We ran r2SCAN on wurtzite GaN with Be on 8.33% of the cation sites and Ge on 8.33% of the cation sites (stress-free, one quasi-random Ga40Be4Ge4N48 cell, single domain) (remark: the same calculation in r2SCAN+rVV10 missed its lab check) and found that its d33 is 2.0 pm/V, its d31 is -1.1 pm/V, its d15 is -2.3 pm/V and its d33,f of a substrate-clamped film along the c axis is 1.52 pm/V.
When polar orthorhombic (Pca21) HfO2 with Al on 12.5% of the cation sites, Si on 6.25% of the cation sites and compensating vacancies on 3.12% of the O sites (stress-free, one quasi-random Hf26Al4Si2O62 cell, single domain, axis 1 the long one and 3 along the polarization as counted from fluorite) is calculated with r2SCAN+rVV10 (remark: not checked against measurements; uncertain, as one strain is very soft), the d33 is -4.3 pm/V, the d31 is 0.1 pm/V, the d32 is -3.3 pm/V, the d15 is -4.4 pm/V and the d24 is 16.6 pm/V.
When wurtzite GaN with 50% Lu on the cation sublattice (zero stress, one Ga24Lu24N48 special quasirandom structure (SQS), single-domain) is calculated with HSE06 (remark: the same calculation in r2SCAN+rVV10 missed its lab check), the d33 is 32.1 pm/V, the d31 is -12.5 pm/V, the d15 is -2.3 pm/V and the d33,f of a substrate-clamped film along the c axis is 14.11 pm/V.
We ran r2SCAN+rVV10 on gadolinium- and titanium-doped Pca2_1 Hf0.5Zr0.5O2 with the two dopants on 12.5% and 6.25% of the cation sites respectively and 3.12% of the O sites vacant for charge compensation (fully relaxed (zero stress), one Hf13Zr13Gd4Ti2O62 SQS realization, single ferroelectric domain, Voigt axes 1 ∥ long lattice vector and 3 ∥ P counted from fluorite) (remark: not checked against measurements; the polar phase is strongly distorted) and found that its d33 is -1.3 pm/V, its d31 is -1.1 pm/V, its d32 is -0.8 pm/V, its d15 is 0.4 pm/V, its d24 is 9.7 pm/V and its d33,f of a substrate-clamped film along the c axis is -1.91 pm/V.
When Ca/Si co-substituted wurtzite AlN with cation-site fractions of 25% Ca and 25% Si (zero stress, one Al24Ca12Si12N48 special quasirandom structure (SQS), single-domain) is calculated with r2SCAN (remark: the same calculation in r2SCAN+rVV10 missed its lab check; functionals disagree widely), the d33 is 4.9 pm/V and the d33,f of a substrate-clamped film along the c axis is 2.78 pm/V.
We ran HSE06 on Mg/Hf co-substituted wurtzite GaN with cation-site fractions of 25% Mg and 25% Hf (zero stress, one Ga24Mg12Hf12N48 special quasirandom structure (SQS), single-domain) (remark: the same calculation in r2SCAN+rVV10 missed its lab check) and found that its d33 is 25.8 pm/V, its d31 is -8.7 pm/V, its d15 is -2.9 pm/V and its d33,f of a substrate-clamped film along the c axis is 14.48 pm/V.
When wurtzite AlN with Zn on 8.33% of the cation sites and Hf on 8.33% of the cation sites (stress-free, one quasi-random Al40Zn4Hf4N48 cell, single domain) is calculated with LDA (remark: the same calculation in r2SCAN+rVV10 missed its lab check), the d33 is 9.1 pm/V, the d31 is -3.7 pm/V, the d15 is -3.4 pm/V and the d33,f of a substrate-clamped film along the c axis is 6.20 pm/V.
We ran r2SCAN+rVV10 on the polar Pca2₁ phase of HfO2 with 6.25 cat.% Ti (fully relaxed (zero stress), one Hf30Ti2O64 SQS realization, single ferroelectric domain, Voigt axes 1 ∥ long lattice vector and 3 ∥ P counted from fluorite) (remark: not checked against measurements) and found that its d33 is -2.1 pm/V, its d31 is -4.4 pm/V, its d32 is -2.1 pm/V, its d15 is -4.1 pm/V, its d24 is 6.7 pm/V and its d33,f of a substrate-clamped film along the c axis is -3.90 pm/V.
When the polar Pca2₁ phase of HfO2 with 12.5 cat.% Sc and compensating vacancies on 3.12% of O sites (fully relaxed (zero stress), one Hf28Sc4O62 SQS realization, single ferroelectric domain, Voigt axes 1 ∥ long lattice vector and 3 ∥ P counted from fluorite) is calculated with LDA (remark: not checked against measurements), the d33 is -1.9 pm/V, the d31 is 0.1 pm/V, the d32 is -1.7 pm/V, the d15 is 0.1 pm/V, the d24 is 8.4 pm/V and the d33,f of a substrate-clamped film along the c axis is -2.51 pm/V.
When polar orthorhombic (Pca21) HfO2 with Al on 12.5% of the cation sites and compensating vacancies on 3.12% of the O sites, with the dopants clustered on neighbouring sites (stress-free, Hf28Al4O62 cell, single domain, axis 1 the long one and 3 along the polarization as counted from fluorite) is calculated with r2SCAN (remark: not checked against measurements), the d33 is -2.6 pm/V, the d31 is -4.7 pm/V, the d32 is -0.4 pm/V, the d15 is -4.5 pm/V, the d24 is 5.1 pm/V and the d33,f of a substrate-clamped film along the c axis is -3.80 pm/V.
We ran r2SCAN on wurtzite Al0.75Sc0.25N with Be on 6.25% of the cation sites and compensating vacancies on 2.08% of the N sites (zero stress, one Al33Sc12Be3N47 special quasirandom structure (SQS), single-domain) (remark: the same calculation in r2SCAN+rVV10 missed its lab check) and found that its d33 is 13.0 pm/V, its d31 is -4.9 pm/V, its d15 is -2.4 pm/V and its d33,f of a substrate-clamped film along the c axis is 8.29 pm/V.
When Be/Ti co-substituted wurtzite GaN with cation-site fractions of 16.7% Be and 16.7% Ti (zero stress, one Ga32Be8Ti8N48 special quasirandom structure (SQS), single-domain) is calculated with r2SCAN (remark: the same calculation in r2SCAN+rVV10 missed its lab check), the d33 is 4.7 pm/V, the d31 is -1.7 pm/V, the d15 is -1.0 pm/V and the d33,f of a substrate-clamped film along the c axis is 3.51 pm/V.
We ran r2SCAN on hexagonal wurtzite ZnS (stress-free, single domain) (remark: not checked against measurements) and found that its d33 is 1.8 pm/V, its d31 is -1.2 pm/V, its d15 is -3.6 pm/V and its d33,f of a substrate-clamped film along the c axis is 1.06 pm/V.
When wurtzite AlN with 20.8% B on the cation sublattice (zero stress, one Al38B10N48 special quasirandom structure (SQS), single-domain) is calculated with PBEsol (remark: the same calculation in r2SCAN+rVV10 missed its lab check), the d33 is 4.3 pm/V, the d31 is -1.8 pm/V, the d15 is -1.7 pm/V and the d33,f of a substrate-clamped film along the c axis is 3.17 pm/V.
We ran LDA on polar orthorhombic (Pca21) Hf0.5Zr0.5O2 with Ga on 12.5% of the cation sites and compensating vacancies on 3.12% of the O sites (stress-free, one quasi-random Hf14Zr14Ga4O62 cell, single domain, axis 1 the long one and 3 along the polarization as counted from fluorite) (remark: not checked against measurements) and found that its d33 is -2.7 pm/V, its d31 is -0.5 pm/V, its d32 is -3.9 pm/V, its d15 is -1.0 pm/V, its d24 is 11.6 pm/V and its d33,f of a substrate-clamped film along the c axis is -4.24 pm/V.
We ran r2SCAN on ferroelectric orthorhombic (Pca2_1) ZrO2 with 6.25% uncompensated oxygen vacancies (per O site) (zero stress, Zr32O60 supercell, single domain, axis 1 ∥ long axis, axis 3 ∥ P (fluorite reference)) (remark: not checked against measurements) and found that its d33 is -5.8 pm/V, its d31 is -1.6 pm/V, its d32 is -2.4 pm/V, its d15 is -2.6 pm/V, its d24 is 8.2 pm/V and its d33,f of a substrate-clamped film along the c axis is -7.23 pm/V.
When the polar Pca2₁ phase of Hf0.25Zr0.75O2 with 3.12 cat.% Ge (fully relaxed (zero stress), one Zr24Hf7GeO64 SQS realization, single ferroelectric domain, Voigt axes 1 ∥ long lattice vector and 3 ∥ P counted from fluorite) is calculated with PBEsol (remark: not checked against measurements), the d33 is -2.4 pm/V, the d31 is -3.6 pm/V, the d32 is -2.6 pm/V, the d15 is -4.0 pm/V, the d24 is 10.3 pm/V and the d33,f of a substrate-clamped film along the c axis is -4.27 pm/V.
We ran r2SCAN on the polar Pca2₁ phase of ZrO2 with 6.25 cat.% Pb and compensating vacancies on 3.12% of O sites (fully relaxed (zero stress), one Zr30Pb2O62 SQS realization, single ferroelectric domain, Voigt axes 1 ∥ long lattice vector and 3 ∥ P counted from fluorite) (remark: not checked against measurements) and found that its d33 is -1.2 pm/V, its d31 is -4.1 pm/V, its d32 is -4.3 pm/V, its d15 is -4.1 pm/V, its d24 is 8.2 pm/V and its d33,f of a substrate-clamped film along the c axis is -3.76 pm/V.
We ran LDA on wurtzite Al0.75Sc0.25N with As on 8.33% of the anion sites (stress-free, one quasi-random Al36Sc12N44As4 cell, single domain) (remark: the same calculation in r2SCAN+rVV10 missed its lab check) and found that its d33 is 16.8 pm/V, its d31 is -5.7 pm/V, its d15 is -2.7 pm/V and its d33,f of a substrate-clamped film along the c axis is 11.04 pm/V.
When polar orthorhombic (Pca21) HfO2 with Sc on 6.25% of the cation sites and compensating vacancies on 1.56% of the O sites (stress-free, one quasi-random Hf30Sc2O63 cell, single domain, axis 1 the long one and 3 along the polarization as counted from fluorite) is calculated with r2SCAN+rVV10 (remark: not checked against measurements), the d33 is -1.8 pm/V, the d31 is -2.2 pm/V, the d32 is -1.9 pm/V, the d15 is -2.2 pm/V, the d24 is 6.7 pm/V and the d33,f of a substrate-clamped film along the c axis is -3.08 pm/V.
We ran r2SCAN on polar orthorhombic (Pca21) Hf0.5Zr0.5O2 with Sc on 6.25% of the cation sites and W on 3.12% of the cation sites (stress-free, one quasi-random Zr15Hf14Sc2WO64 cell, single domain, axis 1 the long one and 3 along the polarization as counted from fluorite) (remark: not checked against measurements) and found that its d33 is -1.9 pm/V, its d31 is -5.5 pm/V, its d32 is -2.2 pm/V, its d15 is -4.5 pm/V, its d24 is 7.3 pm/V and its d33,f of a substrate-clamped film along the c axis is -3.92 pm/V.
We ran LDA on Pca21-phase ZrO2 with yttrium on 6.25% of its cation sites, 1.56% of its O sites vacant to compensate and a further 1.56% vacant without compensation (fully relaxed (zero stress), one Zr30Y2O62 SQS realization, single ferroelectric domain, Voigt axes 1 ∥ long lattice vector and 3 ∥ P counted from fluorite) (remark: not checked against measurements) and found that its d33 is -4.5 pm/V, its d31 is 2.7 pm/V, its d32 is -3.2 pm/V, its d15 is 0.4 pm/V, its d24 is 11.0 pm/V and its d33,f of a substrate-clamped film along the c axis is -4.70 pm/V.
When wurtzite AlN with In on 16.7% of the cation sites (stress-free, one quasi-random Al40In8N48 cell, single domain) is calculated with r2SCAN (remark: the same calculation in r2SCAN+rVV10 missed its lab check), the d33 is 4.9 pm/V, the d31 is -2.2 pm/V, the d15 is -3.2 pm/V and the d33,f of a substrate-clamped film along the c axis is 3.67 pm/V.
We ran HSE06 on Mg/Zr co-substituted wurtzite GaN with cation-site fractions of 25% Mg and 25% Zr (zero stress, one Ga24Mg12Zr12N48 special quasirandom structure (SQS), single-domain) (remark: the same calculation in r2SCAN+rVV10 missed its lab check) and found that its d33 is 28.1 pm/V, its d31 is -9.6 pm/V, its d15 is -3.1 pm/V and its d33,f of a substrate-clamped film along the c axis is 15.53 pm/V.